Calculated properties

formula, case, theory, remark, thermochemical threshold at 0 K [eV]
ionizing collision of an electron with a free MoBr(CO)3 molecule producing Mo(CO)3 + Br⁺ + 2e, -, ωB97M-V//ωB97X-D3(BJ), not checked against measurements, 14.83
dipolar dissociation (DD) channel e⁻ + SiFBr3 → F⁻ + [SiBr3]⁺ + e⁻ (gas phase), -, r2SCAN-D4//ωB97X-D3(BJ), not checked against measurements, 10.64
gas-phase DEA reaction AlI3 + e⁻ → AlI2⁻ + I, -, PBE0-D3(BJ)//ωB97X-D3(BJ), not checked against measurements, 0.74
gas-phase dissociative electron attachment e⁻ + RuCp(SiH3)(CO)2 → RuCp(SiH3)(CO)⁻ (rearranged) + CO, -, PBE0-D3(BJ)//ωB97X-D3(BJ), not checked against measurements, 0.76
gas-phase dissociative ionization e⁻ + HfCp2(OMe)2 → HfCp2(OMe) + OCH3⁺ (rearranged) + 2 e⁻, -, PBE0-D3(BJ)//ωB97X-D3(BJ), not checked against measurements, 11.44
gas-phase dissociative ionization e⁻ + TeMe(NCO) → TeMe⁺ + NCO + 2 e⁻, -, r2SCAN-D4//ωB97X-D3(BJ), not checked against measurements, 10.77
the gas-phase ion-pair formation e⁻ + P2H4 → PH2PH⁺ + H⁻ + e⁻, parent molecule: diphosphane, B2GP-PLYP-D3(BJ)//ωB97X-D3(BJ), not checked against measurements, 10.61
"reaction TaF5(OH2)(g) + e⁻ → TaF4(OH2)⁻(g, weakly bound fragment complex) + F(g)", -, PBE0-D3(BJ)//ωB97X-D3(BJ), not checked against measurements, 4.57
ionizing collision of an electron with a free InCl(NH2) molecule producing In(NH2) + Cl⁺ + 2e, -, PBE0-D3(BJ)//ωB97X-D3(BJ), not checked against measurements, 15.32
gas-phase dissociative electron attachment e⁻ + HfCl3(OtBu) → HfCl3 + OtBu⁻, -, ωB97M-V//ωB97X-D3(BJ), not checked against measurements, 3.75
CF3⁻ formation from CF3CHFCHF2 by gas-phase DEA with loss of neutral CHF2CHF, "parent molecule: 1,1,1,2,3,3-hexafluoropropane", r2SCAN-D4//ωB97X-D3(BJ), not checked against measurements, 2.15
the gas-phase dissociative ionization e⁻ + Ta(NMe2)2 → Ta(NMe2) + NMe2⁺ + 2 e⁻, -, B2GP-PLYP-D3(BJ)//ωB97X-D3(BJ), "not checked against measurements; spin-contaminated; a ground state's spin is unsure; the ion is taken intact, though it has a lower isomer", 12.89
gas-phase DEA channel SnH3(SiH3) + e⁻ → SnH3⁻ + SiH3, -, CCSD(T)//ωB97X-D3(BJ), not checked against measurements, 0.94
gas-phase ion-pair formation e⁻ + TiEtCl2 → TiEtCl⁺ + Cl⁻ + e⁻, -, ωB97M-V//ωB97X-D3(BJ), not checked against measurements, 7.99
gas-phase dissociative electron attachment e⁻ + Ru(allyl)Br(CO) → RuBr(CO) + allyl⁻, -, B2GP-PLYP-D3(BJ)//ωB97X-D3(BJ), not checked against measurements; a ground state's spin is unsure, 3.23
dipolar dissociation (DD) channel e⁻ + AlCl3 → Cl⁻ + [AlCl2]⁺ + e⁻ (gas phase), -, r2SCAN-D4//ωB97X-D3(BJ), not checked against measurements, 9.25